Computed values

Calculations on Co2Ni3Al3 (#38) with SOGGA11 (remark: doubtful: it includes the strain energy of another functional's geometry) yield a ΔE_mix vs. Cmmm Co5Al3 and Cmmm Ni5Al3 of 24.35 meV atom⁻¹.